According to PBEsol on rescaled r²SCAN geometries, an added fluorine atom in amorphous WN (in one cell, at the most stable site, with nearby atoms W 2.05, W 2.10, N 2.38 Å away, without zero-point energy) (remark: not checked against measurements; a cell of the glass isn't fully settled; a learned potential made the glass) has a solution energy per atom at the most stable site relative to F2 gas of -2.52 eV. According to RPBE on rescaled r²SCAN geometries, an extra N atom in amorphous Ta36Si14N50 (mean over cells, without zero-point energy) (remark: not checked against measurements; the glass itself settled at a site, which makes this unsure; a cell of the glass isn't fully settled; a learned potential made the glass) has a solution energy per atom at the most stable site relative to N2 gas of -1.15 eV. At the DFT (r2SCAN) level, an added hydrogen atom in amorphous Mo2C (in one cell, at the most stable site, with nearby atoms Mo 1.97, Mo 2.01, Mo 2.07, Mo 2.07, Mo 2.08, Mo 2.14 Å away, without zero-point energy) (remark: not checked against measurements; a learned potential made the glass) shows a solution energy per atom at the most stable site relative to H2 gas of -0.17 eV. At the RPBE on rescaled r²SCAN geometries level, an added hydrogen atom in amorphous TiN (mean across simulation boxes, uncorrected for zero-point motion) (remark: not checked against measurements; a learned potential made the glass) shows a solution energy per atom at the most stable site relative to H2 gas of -0.46 eV.